DFT results

formula, space group, method, remark, result
cubic Nb6RhPt, Pm-3, vdW-DF-cx, -, calculated energy gap 0.00 eV
Co3Sn2Ge2, Immm, r2SCAN+rVV10, -, net magnetic moment μ 0.25 Bohr magnetons per atom
cubic Co3AgC, Pm-3m, HSEsol, doubtful, bulk modulus K 185 GPa
tetragonal Sr2IrAuC, P4/mmm, PBEsol, -, "bulk resistivity × MFP, basal plane 51.48 10⁻¹⁶ Ω m²; ρλ figure of merit for c-axis transport 7.882 10⁻¹⁶ Ω m²; isotropic Poisson ratio (VRH) 0.287; vL (polycrystal) 3.827 km s⁻¹; polycrystalline transverse sound velocity 2.092 km s⁻¹; Debye temperature from elastic constants 246.5 K"